low-density a-InGaZnO$_4$ (ρ = 5.24 g/cm³), In atom (neighbours O at 2.02, 2.05, 2.06 and 2.14 Å; nearest metal Zn at 3.15 Å; 2.72 Å from the defect) at interstitial H (charge 0; as H on metal; nearest metals Zn at 1.8 Å, In at 2.4 Å, Zn at 2.6 Å, In at 2.7 Å and Zn at 2.8 Å) by r2SCAN (remark: a learned potential made the glass; the structure isn't a minimum in HSE06; this method's Ga and In couplings were 30 to 70% too small in two measured radicals; the isotropic part lacks core polarization; this form is never the stable one in HSE06) → A$_{iso}$(¹¹⁵In) -90.0 MHz, smallest-magnitude principal value of the ¹¹⁵In hyperfine tensor -88.0 MHz, principal value of A(¹¹⁵In) with the second-largest magnitude -90.0 MHz, strongest principal hyperfine coupling to the indium-115 nucleus -91.0 MHz